DFT results

We ran r2SCAN on an interstitial carbon atom (C_i) in monoclinic hafnia (P21/c) (total magnetization (μB): 1 for q = -3, 0 for q = -4, metastable minimum for q = -4) (remark: one charge is never the lowest (negative U); the same atoms are lower as another defect; the host also self-traps holes; from an extrapolated curve; such barriers missed their lab check, and real ones can be far lower) and found that its classical hole capture barrier at charge -4 from the configuration coordinate diagram is 1.66 eV.
We ran r2SCAN on substitutional selenium on the nitrogen site (Se_N) in β-silicon nitride (at the N site with 3 Si neighbors (average distance 1.73 Å), spin moment 0 μB in the +1 charge state and 1 μB in the 0 charge state, with the +1 charge state in a metastable structure) (remark: one charge is never the lowest (negative U); one vibration describes it poorly; from an extrapolated curve; such barriers missed their lab check, and real ones can be far lower) and found that its ΔEb for electron capture, q = +1 (classical, from potential energy curves along the configuration coordinate) is 0.03 eV, its Eb (Marcus), electron capture, q = +1 is 0.03 eV and its Marcus hole-capture barrier, q = 0 is 0.09 eV.